First-principles data

r²SCAN+rVV10 predicts that a surface Al atom (bonded to 3 N, and to F of the adsorbate; 0.1 Å above the adsorbate-free surface's top heavy atom; one of 2 alike) beside reacted NF3 (split into N (on N) and 3 × F (on Al)) on bare, unpassivated (101̄0) AlN (adsorbed at a surface density of 1.08 × 10¹⁴ per cm²) (remark: other products may be lower) has a shortest Al–N bond of 1.86 Å, a max. Al-N bond distance of 1.95 Å and an Al(surface)-F(adsorbate) bond distance of 1.67 Å.